Simulation summary

When P on the C site (next to 2 Mn and 4 Nb) in NbMnC (Pnc2) (substitution level 1/8) is calculated with r2SCAN, the density of states N(E) averaged over approximately E_F ± 0.4 eV is 0.494 states/eV per atom, the spin polarization ratio near the Fermi energy is 7.28 %, the total spin moment per cell is 17.76 μB and the maximum local spin moment is 2.708 μB.